First-principles data

With EAM (force field), we obtain for MoCo2Al (P4/mmm) (remark: doubtful: it relaxed to a cell whose proportions differ from the given one's by over 8%) a bulk modulus of 108 GPa.
With MACE-MPA-0 (machine-learned potential), we obtain for LuPt2Si2 (I4/mmm) an energy of formation of -0.99 eV per atom.
Calculations on NbRu2IrO8 (Imm2) (at 5 gigapascals) with r2SCAN+D3(BJ)-ATM yield a density of states within about 0.4 eV of the Fermi level of 0.448 states/eV per atom.
Calculations on SrPbSnTiO6 (I-4) (-0.75% equibiaxial strain in (100)) with DFT-LDA yield a calculated smallest direct gap of 3.005 eV.